PtP₂ (platinum diphosphide) (C2/c, No. 15), on the lattice of NiP2
functional: DFT (r2SCAN)
average nearest-neighbor distance: 2.148 angstrom
average distance from the Pt site to its 4 nearest neighbors: 2.227 angstrom

ordered Ga₀.₅Al₀.₅P₀.₅Sb₀.₅ (P3m1, No. 156), +2.25% shear strain between [1-100] and [0001]
functional: DFT (PBEsol)
average nearest-neighbor distance: 2.448 angstrom
minimum first-shell coordination distance d_min of Sb: 2.583 angstrom
distance from Sb to its farthest first-shell neighbor: 2.642 angstrom